DFT results

## the Σ5 (430)/(100)[001] asymmetric tilt grain boundary in rock-salt MgO
r²SCAN results
remark: not checked against measurements
ideal fracture energy referenced to plain, relaxed crystal surfaces: 1.48 J m⁻²
work of separation of the perfect crystal along the grain boundary planes: 3.29 J m⁻²

## (31$\bar{4}$3) twin in MoP (WC prototype)
r²SCAN results
remark: not checked against measurements
ideal fracture energy referenced to plain, relaxed crystal surfaces: 2.71 J m⁻²
work of separation of the perfect crystal along the grain boundary planes: 4.51 J m⁻²